ordered Sn$_{0.75}$Si$_{0.25}$ (P$\bar{4}$m2), -0.8% uniaxial strain along [110]
functional: r2SCAN meta-GGA
lattice constant a: 4.427 Å
lattice constant c: 6.328 Å
density: 5.144 g/cm³
mean distance to the nearest neighbour: 2.685 Å
shortest distance from Si to its first shell of neighbours: 2.646 Å
longest distance from Si to its first shell of neighbours: 2.646 Å